MgCd3Te3S (Cm)
functional: DFT (PBEsol)
longitudinal sound speed in the polycrystalline material: 3.487 km s⁻¹
transverse sound velocity vt of the polycrystalline aggregate: 1.657 km s⁻¹
elastic Debye temperature θD: 176.3 K

In2AlGa3As4Sb2 (Cm)
functional: DFT (PBEsol)
longitudinal sound speed in the polycrystalline material: 4.253 km s⁻¹
transverse sound velocity vt of the polycrystalline aggregate: 2.360 km s⁻¹
elastic Debye temperature θD: 262.4 K

SrMg6InGa (P4mm)
functional: hybrid DFT (HSE06)
longitudinal sound speed in the polycrystalline material: 4.625 km s⁻¹
transverse sound velocity vt of the polycrystalline aggregate: 2.617 km s⁻¹
elastic Debye temperature θD: 296.6 K

TaAlPt4 (F-43m)
functional: EAM (force field)
longitudinal sound speed in the polycrystalline material: 3.760 km s⁻¹
transverse sound velocity vt of the polycrystalline aggregate: 1.552 km s⁻¹
elastic Debye temperature θD: 204.9 K

BaSrMg4As4 (C2/m)
functional: DFT (PBEsol)
longitudinal sound speed in the polycrystalline material: 4.920 km s⁻¹
transverse sound velocity vt of the polycrystalline aggregate: 2.979 km s⁻¹
elastic Debye temperature θD: 332.8 K

MnSc2O (R3m)
functional: DFT (PBEsol)
longitudinal sound speed in the polycrystalline material: 6.294 km s⁻¹
transverse sound velocity vt of the polycrystalline aggregate: 3.644 km s⁻¹
elastic Debye temperature θD: 497.5 K

HfZr2Ir6Pt3 (C2/m)
functional: DFT (PBEsol)
longitudinal sound speed in the polycrystalline material: 5.219 km s⁻¹
transverse sound velocity vt of the polycrystalline aggregate: 3.005 km s⁻¹
elastic Debye temperature θD: 399.7 K

CsRbAu2H6 (I-4m2)
functional: optPBE-vdW
longitudinal sound speed in the polycrystalline material: 2.130 km s⁻¹
transverse sound velocity vt of the polycrystalline aggregate: 1.218 km s⁻¹
elastic Debye temperature θD: 153.3 K

TaWCN (Pmm2)
functional: DFT (PBEsol)
longitudinal sound speed in the polycrystalline material: 6.946 km s⁻¹
transverse sound velocity vt of the polycrystalline aggregate: 4.199 km s⁻¹
elastic Debye temperature θD: 631.6 K

MgCdZnTe2Se (C2)
functional: hybrid DFT (HSE06)
longitudinal sound speed in the polycrystalline material: 3.709 km s⁻¹
transverse sound velocity vt of the polycrystalline aggregate: 1.877 km s⁻¹
elastic Debye temperature θD: 200.9 K

MgZrPtAg (F-43m)
functional: EAM (force field)
longitudinal sound speed in the polycrystalline material: 4.539 km s⁻¹
transverse sound velocity vt of the polycrystalline aggregate: 1.931 km s⁻¹
elastic Debye temperature θD: 245.1 K

Ca3MgSe4 (Pm-3m)
functional: DFT (PBEsol)
longitudinal sound speed in the polycrystalline material: 5.077 km s⁻¹
transverse sound velocity vt of the polycrystalline aggregate: 3.001 km s⁻¹
elastic Debye temperature θD: 342.0 K

HfCu3Se2S2 (Cmm2)
functional: DFT (PBEsol)
longitudinal sound speed in the polycrystalline material: 3.234 km s⁻¹
transverse sound velocity vt of the polycrystalline aggregate: 1.770 km s⁻¹
elastic Debye temperature θD: 212.5 K

YLi4Ag (F-43m)
functional: PET-OMat-S (machine-learned potential)
longitudinal sound speed in the polycrystalline material: 3.407 km s⁻¹
transverse sound velocity vt of the polycrystalline aggregate: 1.413 km s⁻¹
elastic Debye temperature θD: 179.5 K

Zr2NbCo6Sn3 (Immm)
functional: DFT (PBEsol)
longitudinal sound speed in the polycrystalline material: 5.387 km s⁻¹
transverse sound velocity vt of the polycrystalline aggregate: 2.711 km s⁻¹
elastic Debye temperature θD: 369.8 K

SrCaAgAs (F-43m)
functional: AM05
longitudinal sound speed in the polycrystalline material: 3.896 km s⁻¹
transverse sound velocity vt of the polycrystalline aggregate: 2.231 km s⁻¹
elastic Debye temperature θD: 251.1 K

ScFeO3 (Amm2)
functional: DFT (PBEsol)
remark: not the ground state
longitudinal sound speed in the polycrystalline material: 6.512 km s⁻¹
transverse sound velocity vt of the polycrystalline aggregate: 3.318 km s⁻¹
elastic Debye temperature θD: 479.0 K

Ti6PtPd (Pm-3)
functional: EAM (force field)
longitudinal sound speed in the polycrystalline material: 4.810 km s⁻¹
transverse sound velocity vt of the polycrystalline aggregate: 1.933 km s⁻¹
elastic Debye temperature θD: 251.8 K

Li2Ga2SeS3 (C2)
functional: DFT (PBEsol)
longitudinal sound speed in the polycrystalline material: 4.647 km s⁻¹
transverse sound velocity vt of the polycrystalline aggregate: 2.479 km s⁻¹
elastic Debye temperature θD: 301.4 K

TiNbVW (F-43m)
functional: PET-OMAD-S (machine-learned potential)
longitudinal sound speed in the polycrystalline material: 4.556 km s⁻¹
transverse sound velocity vt of the polycrystalline aggregate: 1.700 km s⁻¹
elastic Debye temperature θD: 230.5 K

Sn3MnO (Pm-3m)
functional: MACE-MPA-0 (machine-learned potential)
longitudinal sound speed in the polycrystalline material: 4.080 km s⁻¹
transverse sound velocity vt of the polycrystalline aggregate: 1.909 km s⁻¹
elastic Debye temperature θD: 231.0 K

Cs4Ag2TaNbSe8 (F222)
functional: DFT (PBEsol)
longitudinal sound speed in the polycrystalline material: 2.251 km s⁻¹
transverse sound velocity vt of the polycrystalline aggregate: 1.212 km s⁻¹
elastic Debye temperature θD: 124.3 K

Ag2AlBTe3Se (P1)
functional: DFT (PBEsol)
longitudinal sound speed in the polycrystalline material: 3.819 km s⁻¹
transverse sound velocity vt of the polycrystalline aggregate: 1.873 km s⁻¹
elastic Debye temperature θD: 213.6 K

IrCuAl4 (C2/m)
functional: DFT (PBEsol)
longitudinal sound speed in the polycrystalline material: 5.532 km s⁻¹
transverse sound velocity vt of the polycrystalline aggregate: 2.827 km s⁻¹
elastic Debye temperature θD: 390.8 K